DFT results

Ge1 Y1 Zn1 (P63/mmc), substitutional Al on the Zn site, substitution level 1/12 by r2SCAN meta-GGA => density of states within about 0.4 eV of the Fermi level 0.242 states/eV per atom
In1 Pt2 Sc1 Sr1 (I-4m2), substitutional W on the Sc site, substitution level 1/5 by HSE06 hybrid DFT => density of states within about 0.4 eV of the Fermi level 0.505 states/eV per atom
Al1 Ni1 Ru1 Ti1 (F-43m) by vdW-DF-cx => density of states within about 0.4 eV of the Fermi level 0.684 states/eV per atom
Ir2 La5 O12 (C2/m), neutral vacant La site (site 3 of 3), 38 atoms/cell by DFT (PBEsol) => density of states within about 0.4 eV of the Fermi level 0.455 states/eV per atom
C1 Hf1 N3 Ti3 (Amm2) by DFT-LDA => density of states within about 0.4 eV of the Fermi level 0.372 states/eV per atom
Ir1 Nb1 O9 W1 (P3), neutral Nb self-interstitial, 36 atoms/cell by GAM => density of states within about 0.4 eV of the Fermi level 0.379 states/eV per atom
Hf3GaC2 (P63/mmc), neutral N interstitial, 36-atom cell by HSEsol => density of states within about 0.4 eV of the Fermi level 0.209 states/eV per atom
B1 C11 Mo4 Si4 Ta4 (P3m1) by HSE06 hybrid DFT => density of states within about 0.4 eV of the Fermi level 0.308 states/eV per atom
Sc2 Se1 (P63/mmc), substitutional Ta on the Sc site, substitution level 1/16 by HISS => density of states within about 0.4 eV of the Fermi level 0.822 states/eV per atom
Pt16 Sn2 W9 (Immm), pair in the close arrangement by HSE06 hybrid DFT => density of states within about 0.4 eV of the Fermi level 0.417 states/eV per atom
YZn2Al2 (I4/mmm), In substituting for Al, 25% In by DFT (PBEsol) => density of states within about 0.4 eV of the Fermi level 0.270 states/eV per atom
Au3 Ni1 (I4/mmm), substitutional Pd on the Au site (site 3 of 3), doped with 8.33% palladium by DFT-LDA (remark: doubtful) => density of states within about 0.4 eV of the Fermi level 1.070 states/eV per atom, net spin moment of the cell 0.059 μB